PBEsol gives O3PbZr2 (No. 187) a ΔEf of -2.21 eV per atom.
PBEsol gives Cl3NNi3 (No. 221) a ΔEf of 0.08 eV per atom.
PBEsol gives KLaAl2As2 (Pm) (remark: doubtful: it includes the strain energy of another functional's geometry) a ΔEf of -0.44 eV per atom.
PBE+U gives Cd6MnO8 (No. 225) a ΔEf of -1.47 eV per atom.
PBE gives RuAl2 (I4/mmm) a ΔEf of -0.67 eV per atom.
LDA predicts that AgRe4 (No. 139) (remark: doubtful: it includes the strain energy of another functional's geometry) has a ΔEf of 0.35 eV per atom.
r²SCAN+rVV10 gives S4SnW (No. 10) a ΔEf of -0.55 eV per atom.
rev-vdW-DF2 predicts that AlBNP (No. 156) has a ΔEf of -0.12 eV per atom.
PBEsol predicts that CuIn2 (No. 164) has a ΔEf of 0.10 eV per atom.
PBE predicts that MoO6Re (No. 99) (remark: doubtful: it includes the strain energy of another functional's geometry) has a ΔEf of -1.78 eV per atom.
PBE predicts that CaMnS3 (No. 186) has a ΔEf of -0.98 eV per atom.
PBEsol gives Cs2OsCl3Br3 (Fmm2) a ΔEf of -1.20 eV per atom.